First-principles data

compound; case; functional; remark; result
a shorted capacitor of polar (Pca21) Hf0.5Zr0.5O2 (001) between Ta-ended TaN(111) electrodes; 8 cation planes thick, ordered alloy, rock-salt TaN strained to fit the film, abrupt single-domain model, polarization counted from cubic fluorite, with 1/2 N added for each outermost cation at its top interface, polarized toward the top interface; HSE06 band edges on the r²SCAN+rVV10 line-up; "this method missed its lab check; an electrode reconstructed; the film became distorted at an interface"; "electron barrier height for polarization directed away from the interface 1.51 eV; φBn at the interface where P points from the film into the electrode 1.41 eV; Φp (P pointing away from the interface) 4.24 eV; EF − EV at the interface that the polarisation points towards 4.34 eV"
wurtzite AlN(0001) thin-film capacitor with its top and bottom Pt(111) electrodes shorted together; 8 cation planes thick, fcc Pt strained to fit the film, abrupt single-domain model, with 1/3 H added for each outermost cation at its top interface, polarized away from the top interface; TASK on r²SCAN+rVV10 geometries; "the same calculation in HSE06 missed its lab check; an electrode reconstructed"; "electron barrier height for polarization directed away from the interface 4.24 eV; φBn at the interface where P points from the film into the electrode 4.40 eV; Φp (P pointing away from the interface) 1.78 eV; EF − EV at the interface that the polarisation points towards 1.62 eV"
Pt(111)/Pca2_1-Hf0.5Zr0.5O2(111)/Pt(111) junction in short circuit; 6 cation planes thick, ordered alloy, fcc Pt strained to fit the film, abrupt single-domain model, polarization counted from cubic fluorite, with Nb in place of all the outermost cations and 1/2 O added for each outermost cation at its top interface, polarized away from the top interface; PBEsol on r²SCAN+rVV10 geometries; "the same calculation in HSE06 missed its lab check; an electrode reconstructed"; "electron barrier height for polarization directed away from the interface 1.73 eV; φBn at the interface where P points from the film into the electrode 2.12 eV; Φp (P pointing away from the interface) 2.26 eV; EF − EV at the interface that the polarisation points towards 1.87 eV"
shorted metal/ferroelectric/metal capacitor with a tetragonal BaTiO3 (001) film (space group P4mm) between a SrO-ended SrRuO3(001) bottom contact and an Au(001) top contact; 17-cation-plane film with TiO2 terminations, cubic-perovskite SrRuO3 and fcc Au matched to the film in-plane lattice, sharp interfaces, single domain, P pointing toward the bottom interface after spontaneously switching from the opposite state; LDA on r²SCAN+rVV10 geometries; "the same calculation in HSE06 missed its lab check; sensitive to the k-mesh; a band edge is near the Fermi level in r2SCAN+rVV10, so carriers may spill into the film"; "electron barrier height for polarization directed away from the interface 0.04 eV; φBn at the interface where P points from the film into the electrode -0.02 eV; Φp (P pointing away from the interface) 1.73 eV; EF − EV at the interface that the polarisation points towards 1.80 eV"
short-circuited capacitor of tetragonal P4mm PbZr0.5Ti0.5O3(001) with Ir-terminated IrAl(001) electrodes; 17 cation planes thick, ending in PbO, ordered alloy, CsCl-type IrAl strained to fit the film, abrupt single-domain model; LDA on r²SCAN+rVV10 geometries; "the same calculation in HSE06 missed its lab check; the electrode is strained by up to 5.7%"; "electron barrier height for polarization directed away from the interface 0.97 eV; φBn at the interface where P points from the film into the electrode 0.98 eV; Φp (P pointing away from the interface) 1.37 eV; EF − EV at the interface that the polarisation points towards 1.35 eV"
shorted capacitor of wurtzite Al0.67Sc0.33N (0001) on Pt(111) and under Zr-ended ZrN(111); 8 cation planes thick, ordered alloy with zigzag chains of the rarer cation, fcc Pt and rock-salt ZrN strained to fit the film, abrupt single-domain model, polarized away from the top interface; PBEsol on r²SCAN+rVV10 geometries; the same calculation in HSE06 missed its lab check; "electron barrier height for polarization directed away from the interface 0.79 eV; φBn at the interface where P points from the film into the electrode 1.93 eV; Φp (P pointing away from the interface) 2.11 eV; EF − EV at the interface that the polarisation points towards 0.97 eV"
Ru/o-HfO2/Ru stack in short circuit ((111)-oriented Pca2_1 film, (0001)-oriented metal); 6 cation planes thick, hcp Ru strained to fit the film, abrupt single-domain model, polarization counted from cubic fluorite, with 1/2 O added for each outermost cation at its top interface, polarized away from the top interface; LDA on r²SCAN+rVV10 geometries; the same calculation in HSE06 missed its lab check; "electron barrier height for polarization directed away from the interface 2.24 eV; φBn at the interface where P points from the film into the electrode 1.95 eV; Φp (P pointing away from the interface) 2.01 eV; EF − EV at the interface that the polarisation points towards 2.31 eV"
shorted thin-film capacitor of wurtzite-structured Ga0.67Sc0.33N(0001) with Ta-terminated TaC(111) as top and bottom electrodes; 8 cation planes in the film, cation-ordered with zigzag chains of the minority species, lattice mismatch taken up by straining the rock-salt TaC, sharp-interface monodomain model; LDA on r²SCAN+rVV10 geometries; the same calculation in HSE06 missed its lab check; "electron barrier height for polarization directed away from the interface 1.08 eV; φBn at the interface where P points from the film into the electrode 0.32 eV; Φp (P pointing away from the interface) 1.99 eV; EF − EV at the interface that the polarisation points towards 2.74 eV"
shorted metal/ferroelectric/metal capacitor with a tetragonal BaTiO3 (001) film (space group P4mm) between a SrO-ended SrRuO3(001) bottom contact and a Pd(001) top contact; 17-cation-plane film with TiO2 terminations, cubic-perovskite SrRuO3 and fcc Pd matched to the film in-plane lattice, sharp interfaces, single domain, P pointing toward the bottom interface after spontaneously switching from the opposite state; PBEsol with a finer k-mesh on r²SCAN+rVV10 geometries; "the same calculation in HSE06 missed its lab check; sensitive to spin; a band edge is near the Fermi level in r2SCAN+rVV10, so carriers may spill into the film"; "electron barrier height for polarization directed away from the interface 0.36 eV; φBn at the interface where P points from the film into the electrode 0.04 eV; Φp (P pointing away from the interface) 1.46 eV; EF − EV at the interface that the polarisation points towards 1.78 eV"
shorted metal/ferroelectric/metal capacitor with a tetragonal PbTiO3 (001) film (space group P4mm) between a SrO-ended SrRuO3(001) bottom contact and a Pd(001) top contact; film 17 cation planes thick, TiO2-terminated, cubic perovskite SrRuO3 and fcc Pd both strained to fit the film, abrupt interfaces and a single domain, polarized downward; PBEsol with a finer k-mesh on r²SCAN+rVV10 geometries; "the same calculation in HSE06 missed its lab check; carriers spilled into the film in r2SCAN+rVV10, so barriers and fields reflect a pinned band edge, not the interface"; "electron barrier height for polarization directed away from the interface 0.79 eV; φBn at the interface where P points from the film into the electrode -0.26 eV; Φp (P pointing away from the interface) 0.84 eV; EF − EV at the interface that the polarisation points towards 1.90 eV"
shorted capacitor of tetragonal (P42/nmc) Hf0.5Zr0.5O2 (100) between O-ended IrO2(100) electrodes; 8 cation planes thick, ordered alloy, clamped to the polar phase's lattice, pseudocubic indices, fourfold axis in the plane along the polar phase's long axis, rutile IrO2 strained to fit the film, abrupt single-domain model; TASK on r²SCAN+rVV10 geometries; "the same calculation in HSE06 missed its lab check; an electrode reconstructed"; "n-type Schottky barrier height ΦBn (mean of the two interfaces) 3.16 eV; ΦBp (mean of top and bottom interfaces) 2.27 eV"
shorted thin-film capacitor of wurtzite-structured Zn0.67Mg0.33O(0001) with Al-terminated NiAl(001) as top and bottom electrodes; t = 8 cation planes, ordered alloy with the scarcer cation in zigzag chains, NiAl (CsCl structure) with in-plane lattice set to the film's, uniformly polarized; PBEsol on r²SCAN+rVV10 geometries; "the same calculation in HSE06 missed its lab check; an interface reacted; sensitive to the k-mesh; carriers spilled into the film in r2SCAN+rVV10, so barriers and fields reflect a pinned band edge, not the interface"; "electron barrier height for polarization directed away from the interface -0.61 eV; φBn at the interface where P points from the film into the electrode -0.31 eV; Φp (P pointing away from the interface) 2.22 eV; EF − EV at the interface that the polarisation points towards 1.93 eV"